[HISS] Ac2S2Te (P-3m1): calculated lowest direct bandgap = 3.658 eV, hole effective mass (harmonic mean over directions) = 0.529 m_e
[DFT (PBEsol)] SrPbSe2 (R-3m): calculated lowest direct bandgap = 1.366 eV
[HSE06 hybrid DFT] SrBiO3, (11-20) film, about 12 Å thick (on the ordered crystal's own axes): calculated lowest direct bandgap = 2.225 eV
[DFT-LDA] Sr2Zr3O8 (C2/m), (110) surface, 5.6 Å film: calculated lowest direct bandgap = 3.751 eV
[DFT (PBEsol)] SrCaSn (F-43m), (110) surface, 10.9 Å film: calculated lowest direct bandgap = 0.594 eV
[DFT (PBEsol)] HfH2Se2 (C2/m) (remark: doubtful: it relaxed to a cell whose proportions differ from the given one's by over 8%): calculated lowest direct bandgap = 1.384 eV
[DFT (PBEsol)] ZrP2O6F2 (P-3m1): calculated lowest direct bandgap = 3.907 eV
[HSE06 hybrid DFT] (110) Tl4ZrTe4 surface (C2/m), 16.2-Å-thick slab: calculated lowest direct bandgap = 1.266 eV